We ran r²SCAN on MnCuGaAl (space group Pmmm) and found that its density of states at the Fermi level is 0.34 per eV per atom.
We ran r²SCAN on Ca3Ag2In9 (space group Immm) and found that its density of states at the Fermi level is 0.23 per eV per atom.
When ordered NbW1.5Mo0.5 (space group Cmmm) is calculated with r²SCAN, the density of states at the Fermi level is 0.44 per eV per atom.
When Sr11In3Al4 (space group Fm-3m) is calculated with r²SCAN, the density of states at the Fermi level is 0.33 per eV per atom.
We ran r²SCAN on Ca2Pd2Sb (space group C2/c) and found that its density of states at the Fermi level is 0.37 per eV per atom.
When Ti5MoMn4 (space group P4/mmm) is calculated with r²SCAN, the density of states at the Fermi level is 1.19 per eV per atom.
We ran r²SCAN on Hf3Ni2Au3 (space group P-62m) and found that its density of states at the Fermi level is 0.60 per eV per atom.
We ran r²SCAN on CrPt2Au (space group P4/mmm) and found that its density of states at the Fermi level is 0.56 per eV per atom.